First-principles data

| formula | space group | system | theory | remark | result |
|---|---|---|---|---|---|
| SnGeSi2O8 | #44 | - | rigid-ion Morse (force field) | doubtful: the cell and its end members may not have kept one structure | energy of mixing ΔE_mix (reference states: SnSiO4 and GeSiO4, both in space group I41md) 14.52 meV per atom |
| In3PAsSb | P3m1 | neutral Sb vacancy, 24-atom cell, from the pure elements | PBE+D3(BJ) | doubtful: it includes the strain energy of another functional's geometry | energy of formation 1.48 eV |